Calculated properties

We ran PBE+D3(BJ) on In4Te2SeS [P3m1] (P3m1 order with 0% unlike pairs) and found that its volume is 31.1 Å³ per atom. We ran PBEsol on W3TaSi5 [Cm] and found that its volume is 14.4 Å³ per atom.